Simulation summary

According to r2SCAN+rVV10, a 3-atom Bi nanocluster on β-Si3N4(10-10) whose surface holds 4.5 NH2 and 4.5 NH per nm² (most stable structure that is 3D or stands on the surface) has a shortest Bi-Bi bond length in the cluster of 2.92 angstrom, a distance to the nearest surface N atom of 2.46 angstrom, a total Bader charge of the cluster of -0.06 e, a cluster net spin magnetic moment from Hirshfeld analysis of 0.9 μB and a cluster–support adhesion energy, E_adh (gas-phase cluster fixed in the adsorbed geometry as reference, positive for binding) of 1.19 eV.
According to r2SCAN+rVV10, the Bi_6 cluster on α-Al2O3(0001) hydroxylated with 15.3 bridging OH per nm² (most stable structure that is 3D or stands on the surface) has a shortest Bi-Bi bond length in the cluster of 3.00 angstrom, a distance to the nearest surface H atom of 2.97 angstrom, a total Bader charge of the cluster of 0.10 e, a cluster net spin magnetic moment from Hirshfeld analysis of 0.0 μB and a cluster–support adhesion energy, E_adh (gas-phase cluster fixed in the adsorbed geometry as reference, positive for binding) of 1.03 eV.